- calcium pyrovanadate (001) surface (space group P-1): band alignment (HSE06, as a correction to r2SCAN) (remark: about 0.3 eV less on a face of like energy) HSE06 conduction band offset relative to GaN -0.03 eV, HSE06 limiting barrier height from GaN at the most stable surface -0.03 eV